{"compound": "HfZrO4", "space_group": "Pc", "system": "Al on Zr's site next to Si on Hf's site, polar orthorhombic phase, Hf and Zr in alternate (001) planes, charge 0, spin 1/2, about C1 symmetry, nucleus: Hf with 7 O at 2.00 to 2.74 Å, 2.74 Å from the atom with the most spin", "method": "PBEsol on HSE06 geometries", "remark": "a lower, rearranged state exists; the isotropic part lacks core polarization", "¹⁷⁷Hf Fermi contact hyperfine interaction [MHz]": -4.78, "¹⁷⁷Hf anisotropic hyperfine parameter b (A∥ = a + 2b) [MHz]": 0.15}
{"compound": "PCl₃ on clean monoclinic HfO₂(1̄11)", "system": "coverage 0.76 per nm², intact", "method": "RPBE-D3//r²SCAN+rVV10", "remark": "not checked against measurements; at best metastable, as a reacted form is lower in r2SCAN+rVV10", "electronic adsorption energy ΔE_ads, exothermic negative [eV]": -0.64}